First-principles data

* dissociation of adsorbed AlClI into adsorbed AlCl and I on the Al/Ni-terminated NiAl(110) surface: harmonic transition-state theory on rev-vdW-DF2 (remark: this method missed its lab check on barriers) log10 of the forward rate constant in s⁻¹ (200 °C) 10.1, log10 of the forward rate constant in s⁻¹ (300 °C) 10.6, log10 of the forward rate constant in s⁻¹ (400 °C) 11.0, log10 of the backward rate constant in s⁻¹ (300 °C, per site at unit coverages) 9.3